Compound & Space group & Functional & Remark & Result \\
\hline
rhombohedral Ga$_{2}$Al$_{2}$BAs$_{5}$ & R3m & PET-OMAD-S (machine-learned potential) & without LO-TO splitting & maximum zone-center phonon frequency (no LO-TO splitting) 620 cm⁻¹ \\
Ti2PtAgAl2 & P-6m2 & EAM (force field) & - & Voigt–Reuss–Hill shear modulus 25.24 GPa; Hill Young's modulus E$_{H}$ 69.71 GPa; single-crystal elastic constant C11 151.4 GPa; single-crystal elastic constant C12 90.72 GPa; single-crystal elastic constant C13 55.22 GPa; single-crystal elastic constant C33 172.1 GPa \\